First-principles data

cubic boron nitride in #216, N self-interstitial (N_i), charge +1, spin 1, about D2d symmetry, nucleus: B with 4 N at 1.54 to 1.57 Å, 3.6 Å from the atom with the most spin, mean of 8 alike
functional: r²SCAN on HSE06 geometries
¹¹B quadrupolar coupling constant C_Q: -0.21 MHz
Voronoi spin population of the atom: 0.009 electrons